## ordered Ge0.25Si0.75O2 (space group P3, trigonal), -2% isotropic strain within the (11-20) plane
PBEsol results
calculated band gap: 4.73 eV

## KCaCO3F (space group P-6m2, hexagonal), -2.4% isotropic strain within the (0001) plane
HSE06@PBE results
calculated band gap: 6.27 eV